compound & space group & system & method & V/N [A^3/atom] \\
\hline
CdMg3Se2STe & Cm & - & vdW-DF3-opt1 & 27.3 \\
SrCa$_3$S$_4$ & P4/mmm & +1.5% axial strain in the [110] direction & DFT-LDA & 23.0 \\